First-principles data

α-Si3N4 (P31c), Sc on Si's site, on the 6c site with 4 N neighbours at a mean 1.74 Å
functional: r²SCAN
distance from the Sc atom to its nearest neighbour, N (charge +1): 2.02 Å
displacement of the Sc atom from the lattice site (charge +1): 1.67 Å
distance from the Sc atom to its nearest neighbour, N (charge -1): 1.98 Å
displacement of the Sc atom from the lattice site (charge -1): 0.14 Å